{"formula": "VP2O7", "sg": "P21", "case": "+1.2% biaxial strain in the (100) plane", "xc": "DFT (PBE)", "net spin moment [μB/atom]": 0.10}
{"formula": "Mn2SbP2", "sg": "P6_3/mmc", "xc": "rev-vdW-DF2", "net spin moment [μB/atom]": 0.79}
{"formula": "MnFe2Co", "sg": "Pmmm", "xc": "DFT (PBE)", "net spin moment [μB/atom]": 2.02}
{"formula": "Mn3FeSi4", "sg": "R3", "case": "applied [1-100]–[0001] shear of +4.5%", "xc": "DFT (PBEsol)", "net spin moment [μB/atom]": 0.32}